When an O atom (bonded to C, and to Cu of the surface) of intact adsorbed tBuCOOH on bare Cu(111) (coverage 1.14 per nm²) is calculated with RPBE ΔSCF on r²SCAN+rVV10 geometries (remark: its lab check passed, but had no case like this), the O 1s BE (vs. E$_{F}$, one-point calibration to experiment) is 532.00 eV.

When InGaZnO$_{4}$:Ce (R3m, 25% substitution on the In site, [Ce] = 3.1×10²¹ cm⁻³) (crystal with separate Ga and Zn layers, neutral dopants in a periodic supercell, undoped r2SCAN lattice parameters, without SOC) is calculated with r²SCAN (remark: not checked against measurements; dopant states pin the Fermi level, so the carrier count is an estimate), the mean energy of the lowest majority-spin Ce f level in the conduction band (above the valence band edge) is 2.87 eV, the bottom of the lowest majority-spin Ce f level in the conduction band (above the valence band edge) is 2.82 eV, the top of the lowest majority-spin Ce f level in the conduction band (above the valence band edge) is 2.88 eV, the filling of the lowest majority-spin Ce f level in the conduction band is 79 % and the share on Ce of the lowest majority-spin Ce f level in the conduction band is 98 %.

We ran r²SCAN+rVV10 on a surface Si atom (bonded to 3 N, and to O of the adsorbate; 0.2 Å below the adsorbate-free surface's top heavy atom) beside intact adsorbed acetic acid on beta-Si$_{3}$N$_{4}$ (0001) (clean surface) (adsorbed at a surface density of 0.67 × 10¹⁴ per cm²) (remark: the surface is metastable, as it has a lower form; at best metastable, as a reacted form is lower) and found that its shortest Si-N bond distance is 1.63 Å, its maximum bond distance r$_{max}$(Si–N) is 1.83 Å and its length of the Si-O bond to the adsorbed species is 1.65 Å.

When the gas-phase oxidative addition Rh(C2H4)Cp + H2 → RhH2(C2H4)Cp is calculated with transition-state theory with Eckart tunneling on ωB97M-V//ωB97X-D3(BJ) (remark: this method missed its lab check on rates; in ωB97M-V at 300 °C it's limited by collisions, so only an upper bound; overstated, as the saddle lies below the reactants; may be far slower at low pressure), the log10 of the reaction efficiency k/k$_{coll}$ at 100 °C in the high-pressure limit is 0.0, the log10 of the reaction efficiency k/k$_{coll}$ at 200 °C in the high-pressure limit is 0.0, the log10 of the reaction efficiency k/k$_{coll}$ at 300 °C in the high-pressure limit is 0.0 and the log10 of the reaction efficiency k/k$_{coll}$ at 400 °C in the high-pressure limit is 0.0.